First-principles data

Pt3Cd (Cmmm) by DFT-r2SCAN => mean Pt on-site force constant 151 N/m, mean Cd on-site force constant 148 N/m
Sr<sub>6</sub>YGaB<sub>6</sub>O<sub>18</sub> (R-3, #148) by DFT-r2SCAN => Fröhlich α (electrons) 2.78, binding energy of the electron polaron 162 meV, polaronic electron mass 0.95 m_0, α<sub>h</sub> 14.6, effective longitudinal optical phonon frequency 56 meV